| Formula | Symmetry | System | Functional | Result |
|---|---|---|---|---|
| ordered CdSe0.5Te0.5 | #160 | -2% (0001) biaxial strain | PET-MAD-S 1.6+D3(BJ) (machine-learned potential) | atomic volume 30.7 Å³/atom |
| NiBiAsO5 | P-1 | - | PBE+U | unit-cell edge length a 5.328 Å; unit cell dimension b 6.822 Å; c 6.941 Å |